monoclinic Sr3Mg2Au4 in No. 12 was studied in r²SCAN, where its intraband plasma frequency equals 3.95 eV, its rms electron group velocity at E_F equals 5.58 ×10⁵ m/s, its ρλ equals 19.1 ×10⁻¹⁶ Ω m², its lowest free-carrier plasma energy equals 3.39 eV, its maximum Drude plasma frequency equals 4.36 eV and its product of resistivity and electron mean free path along the most favourable axis equals 16.4 ×10⁻¹⁶ Ω m².